Cd$_2$SO (P-4m2) was studied in r2SCAN (remark: doubtful: it includes the strain energy of another functional's geometry), where its energy of mixing from CdO and CdS in the F-43m structure equals 56.32 meV/atom.